| crystal | theory | shortest C-Ir distance (adsorbate C, surface Ir) [Å] | longest intra-adsorbate C-H bond length [Å] | r_max(C–C), adsorbate-internal bonds [Å] |
|---|---|---|---|---|
| Ir(100) with adsorbed CH2CCHCCH | rev-vdW-DF2 | 2.01 | 1.10 | 1.50 |